At the r²SCAN level, ordered Zr$_{0.75}$Ti$_{0.25}$ [Pmmn, no. 59] shows a mean Bader basin volume (Zr) of 23.1 Å³ and a mean Bader basin volume (Ti) of 18.3 Å³.
According to r²SCAN, Ag$_{3}$Zn$_{2}$Ga$_{2}$ [C2/m, no. 12] has a mean Bader basin volume (Ag) of 17.7 Å³, a mean Bader basin volume (Zn) of 14.2 Å³ and a mean Bader basin volume (Ga) of 16.1 Å³.
At the r²SCAN level, AuCu3-type YbSn$_{3}$ shows a mean Bader basin volume (Yb) of 17.2 Å³ and a mean Bader basin volume (Sn) of 28.5 Å³.
According to r²SCAN, Ca4Pd4Si3 [C2/c] has a mean Bader basin volume (Ca) of 13.7 Å³, a mean Bader basin volume (Pd) of 24.9 Å³ and a mean Bader basin volume (Si) of 21.4 Å³.
According to r²SCAN, MgZrTi$_{2}$C [P4/mmm, no. 123] has a mean Bader basin volume (Mg) of 6.7 Å³, a mean Bader basin volume (Zr) of 24.1 Å³, a mean Bader basin volume (Ti) of 17.2 Å³ and a mean Bader basin volume (C) of 18.3 Å³.
According to r²SCAN, Ca$_{9}$Ga$_{10}$Nb$_{2}$Si$_{6}$O$_{42}$ [P1, no. 1] has a mean Bader basin volume (Ca) of 12.4 Å³, a mean Bader basin volume (Ga) of 7.8 Å³, a mean Bader basin volume (Nb) of 8.8 Å³, a mean Bader basin volume (Si) of 2.9 Å³ and a mean Bader basin volume (O) of 14.8 Å³.
At the r²SCAN level, YSc$_{2}$S$_{4}$ [Cmcm, no. 63] shows a mean Bader basin volume (Y) of 14.7 Å³, a mean Bader basin volume (Sc) of 10.4 Å³ and a mean Bader basin volume (S) of 26.6 Å³.
According to r2SCAN+rVV10, C$_{18}$H$_{20}$N$_{2}$S$_{2}$ [P$\bar{1}$, no. 2] has a mean Bader basin volume (C) of 10.0 Å³, a mean Bader basin volume (H) of 6.3 Å³, a mean Bader basin volume (N) of 15.4 Å³ and a mean Bader basin volume (S) of 25.8 Å³.
At the r²SCAN level, Ag$_{2}$AuZn$_{8}$ [C2/m, no. 12] shows a mean Bader basin volume (Ag) of 19.3 Å³, a mean Bader basin volume (Au) of 23.2 Å³ and a mean Bader basin volume (Zn) of 14.4 Å³.
At the r²SCAN level, Sc$_{2}$WRu$_{3}$ [Cmmm, no. 65] shows a mean Bader basin volume (Sc) of 9.7 Å³, a mean Bader basin volume (W) of 15.2 Å³ and a mean Bader basin volume (Ru) of 20.0 Å³.
At the r²SCAN level, Nb$_{4}$SiB [P4/mcc, no. 124] shows a mean Bader basin volume (Nb) of 15.4 Å³, a mean Bader basin volume (Si) of 16.7 Å³ and a mean Bader basin volume (B) of 11.6 Å³.
At the r2SCAN+rVV10 level, luzonite-type In$_{0.75}$Ga$_{0.25}$As [P$\bar{4}$3m, no. 215] shows a mean Bader basin volume (In) of 23.1 Å³, a mean Bader basin volume (Ga) of 17.3 Å³ and a mean Bader basin volume (As) of 31.6 Å³.
According to r²SCAN, Sc$_{2}$MgAl [P4/mmm, no. 123] has a mean Bader basin volume (Sc) of 14.8 Å³, a mean Bader basin volume (Mg) of 19.2 Å³ and a mean Bader basin volume (Al) of 33.1 Å³.
According to r²SCAN, LaPt2Ga5 [Immm] has a mean Bader basin volume (La) of 22.5 Å³, a mean Bader basin volume (Pt) of 23.9 Å³ and a mean Bader basin volume (Ga) of 15.7 Å³.
At the r2SCAN+rVV10 level, C$_{17}$H$_{26}$N$_{2}$O$_{9}$ [P1, no. 1] shows a mean Bader basin volume (C) of 7.3 Å³, a mean Bader basin volume (H) of 5.9 Å³, a mean Bader basin volume (O) of 16.3 Å³ and a mean Bader basin volume (N) of 12.9 Å³.
According to r²SCAN, Mn5Si3-type pentaniobium trisilicide has a mean Bader basin volume (Nb) of 15.3 Å³ and a mean Bader basin volume (Si) of 17.8 Å³.